DFT results

At the r2SCAN level, Mo on the Al site (Mo_Al) in zinc blende aluminium nitride (substitution level 1/16) shows a lattice constant a of 4.400 Å, a mean distance from the doped site to its 4 nearest neighbours of 2.046 Å and a change in volume per atom of 2.046 %.

At the r2SCAN+D3(BJ)-ATM level, the β-barium fluorozirconate (110) surface (15.8 Å slab) shows an ionization potential of 8.82 eV.